Crystal, Space group, Functional, Remark, Result
Ag3Zn3Ga2, C2/m, r2SCAN, -, calculated band gap 0.00 eV
SnGe4S4Te, Cm, HSE06, doubtful: this method may have relaxed the cell to another structure than the given one, calculated widest gap near the Fermi level 0.304 eV; calculated gap between filled and empty levels 0.304 eV